Simulation summary

With DFT (r2SCAN), we obtain for the Ni2Ta3(110) surface (I4/mmm, tetragonal) (6.7 Å thick) a near-Fermi-level density of states (DOS, window half-width ≈ 0.2 eV) of 1.227 states/eV per atom. With HSE12, we obtain for AuPd4Sc5 (P4/mmm, tetragonal) a near-Fermi-level density of states (DOS, window half-width ≈ 0.2 eV) of 0.472 states/eV per atom. With DFT (PBEsol), we obtain for the Si2V3(100) surface (P4/mbm, tetragonal) (6.3 Å thick) a near-Fermi-level density of states (DOS, window half-width ≈ 0.2 eV) of 1.151 states/eV per atom. With DFT (LDA), we obtain for the Ni5Pd(10-10) surface (P-62m, hexagonal) (7.5 Å thick) a near-Fermi-level density of states (DOS, window half-width ≈ 0.2 eV) of 1.787 states/eV per atom, a spin polarisation in the vicinity of the Fermi level of -82.64 % and a maximum local spin moment of 0.828 μ_B. Calculations on Ca3Ge4Zn2 (C2/m, monoclinic) with SG4 yield a near-Fermi-level density of states (DOS, window half-width ≈ 0.2 eV) of 0.215 states/eV per atom. Calculations on a (0001) film of TaAlSi (about 11 Å thick, with Ga for the outermost Al) with DFT (r2SCAN) (remark: doubtful: the average over energy may be far from the value at the Fermi level itself, and can even change the other way) yield a near-Fermi-level density of states (DOS, window half-width ≈ 0.2 eV) of 0.442 states/eV per atom. Calculations on the Mo2Ta5(100) surface (I4/mmm, tetragonal) (8.1 Å thick) with DFT (r2SCAN) yield a near-Fermi-level density of states (DOS, window half-width ≈ 0.2 eV) of 0.869 states/eV per atom. Calculations on the Ba9Ga4(101) surface (I4/m, tetragonal) (10.4 Å thick) with DFT (r2SCAN) yield a near-Fermi-level density of states (DOS, window half-width ≈ 0.2 eV) of 0.903 states/eV per atom. With DFT (PBEsol), we obtain for the GaIn4Te5(010) surface (Immm, orthorhombic) (12.3 Å thick) (remark: doubtful) a near-Fermi-level density of states (DOS, window half-width ≈ 0.2 eV) of 0.335 states/eV per atom. Calculations on the In5NiY3(10-10) surface (P-62m, hexagonal) (12.8 Å thick) with DFT (r2SCAN) yield a near-Fermi-level density of states (DOS, window half-width ≈ 0.2 eV) of 0.492 states/eV per atom. Calculations on the (110) surface of Ba4CaAg (P4/mmm) (11.6 Å film) with DFT (r2SCAN) yield a near-Fermi-level density of states (DOS, window half-width ≈ 0.2 eV) of 1.290 states/eV per atom. Calculations on the C4Nb4Ti(001) surface (I4/m, tetragonal) (4.4 Å thick) with hybrid DFT (HSE06) yield a near-Fermi-level density of states (DOS, window half-width ≈ 0.2 eV) of 0.329 states/eV per atom. Calculations on the BaCuGa2(110) surface (Cmcm, orthorhombic) (7.8 Å thick) with hybrid DFT (HSE06) yield a near-Fermi-level density of states (DOS, window half-width ≈ 0.2 eV) of 0.570 states/eV per atom. With hybrid DFT (HSE06), we obtain for the TaTi(001) surface (P4/nmm, tetragonal) (6.4 Å thick) a near-Fermi-level density of states (DOS, window half-width ≈ 0.2 eV) of 0.800 states/eV per atom. Calculations on the AgPt5Zn6(010) surface (Cmmm, orthorhombic) (18.0 Å thick) with hybrid DFT (HSE06) yield a near-Fermi-level density of states (DOS, window half-width ≈ 0.2 eV) of 0.228 states/eV per atom. With DFT (r2SCAN), we obtain for the CoMoP2(10-10) surface (P63/mmc, hexagonal) (14.2 Å thick) a near-Fermi-level density of states (DOS, window half-width ≈ 0.2 eV) of 0.526 states/eV per atom.